Simulation summary

Calculations on Ta3NbP8 (P1) with DFT-PBEsol yield a mixing energy relative to NbP2 and TaP2 in the C2/m structure of -0.455 meV atom⁻¹.